Computed values

aqueous SiF3-NHBH2 + OH⁻ reaction (Si–N cleavage, SiBN cluster model), 3 further explicit waters, etchant at 1 mol/L, associative path
functional: ωB97M-V/SMD//B3LYP-D4
remark: this method missed its lab check; the change with temperature is unreliable; ωB97M-V's Si-N barriers are far below those from measured etch rates
activation free energy at 80 °C (largest rise from the reactants or any earlier minimum): 100.0 kJ/mol
log10 of the reaction rate per bond in 1/s from the Eyring equation at 80 °C with 1 M etchant: -1.9

the aqueous cleavage of the Si-N bond of Si(NH2)F2-N(SiH3)2 (a cluster model of silicon nitride) by F⁻ with NH4⁺, 3 further explicit waters, etchant at 1 mol/L, its parts already together, associative path
functional: ωB97M-V/SMD//B3LYP-D4
remark: this method missed its lab check; the change with temperature is unreliable; probably overstates the barrier, as another protonated group would leave first; counts from a minimum that may not be reached; ωB97M-V's Si-N barriers are far below those from measured etch rates
Gibbs free energy of activation ΔG‡ at 80 °C for the greatest climb from the reactants or any previously reached minimum (whether or not on the path): 43.1 kJ/mol
base-10 logarithm of the per-bond Eyring rate in s⁻¹ at 80 °C and a pre-associated etchant concentration of 1 mol L⁻¹: 6.5

aqueous AlF2(H2O)-NHAl(OH)2(H2O) + HF2⁻ reaction (Al–N cleavage, AlN cluster model), 3 further explicit waters, etchant at 1 mol/L, a path on which the metal first binds the new group
functional: ωB97M-V/SMD//B3LYP-D4
remark: this method missed its lab check; the change with temperature is unreliable; the metal has fewer neighbors than in many solids, so may react far more easily than its film; the metal may hold too few waters; ωB97M-V's barriers on metals are below measured ones; forms with a further bridge, which can be much lower, were left out
activation free energy at 80 °C (largest rise from the reactants or any earlier minimum): 35.0 kJ/mol
log10 of the reaction rate per bond in 1/s from the Eyring equation at 80 °C with 1 M etchant: 7.7

Si–C bond cleavage by aqueous OH⁻ in the low-k organosilicate cluster model Si(OH)3-CH3, no further explicit waters, etchant at 1 mol/L, associative path
functional: ωB97M-V/SMD//B3LYP-D4
remark: this method missed its lab check; the change with temperature is unreliable; B3LYP-D4 and ωB97M-V disagree, so the saddle may be misplaced; with so few waters the barrier may be far off
activation free energy at 80 °C (largest rise from the reactants or any earlier minimum): 112.3 kJ/mol
log10 of the reaction rate per bond in 1/s from the Eyring equation at 80 °C with 1 M etchant: -3.7